First-principles data

sphalerite ZnTe, +1% uniaxial deformation along [111]
functional: HSE06 hybrid DFT
computed electronic band gap: 2.22 eV
measured: unstrained ZnTe (cubic, F-43m): band gap = 2.26 eV (300 K)

Pt2Al3 (space group P-3m1), (0001) plane strained biaxially by +3%
functional: MACE-MPA-0 (machine-learned potential)
elastic strain energy: 22.12 meV/atom
⟨σ∥⟩ (tension positive): 7.087 GPa

YCuO2 (space group R-3m), cell parameters taken from ScCuO2
functional: DFT (PBEsol)
computed electronic band gap: 2.35 eV
measured: unstrained YCuO2 (phase not stated): optical gap = 3.5 eV

TaWC (space group P3m1)
functional: DFT (PBEsol)
Debye temperature from elastic wave velocities: 465.2 K

delafossite AgRhO2
functional: DFT (PBE)
remark: doubtful
reciprocal of the direction-averaged inverse hole effective mass: 2.086 mₑ

altaite (PbTe), external pressure of 2 GPa
functional: PET-OMAD-S (machine-learned potential)
Voigt–Reuss–Hill shear modulus: 21.26 GPa
Young's modulus E in the Hill approximation: 56.19 GPa
stiffness matrix element C11: 142.7 GPa
stiffness matrix element C12: 7.33 GPa
stiffness matrix element C44: 7.16 GPa
Hill-averaged Poisson ratio: 0.321
measured: PbTe (Fm-3m) at ambient pressure: shear modulus = 22.6 GPa, Young's modulus = 58 GPa, C11 = 107.2 GPa (302 K, ultrasonic pulse-echo), Poisson's ratio = 0.26; PbTe (altaite, Fm-3m) at ambient pressure: C12 = 7.64 GPa (298 K); PbTe (rock salt, Fm-3m) at ambient pressure: C44 = 13 GPa (300 K)

SrSi2 (space group P6/mmm)
functional: MACE-MPA-0 (machine-learned potential)
stiffness matrix element C44: 37.63 GPa
Hill-averaged Poisson ratio: 0.343

HfRuTi2N4 (space group P4mm)
functional: r2SCAN meta-GGA
density of states within about 0.2 eV of the Fermi energy: 0.500 states/eV per atom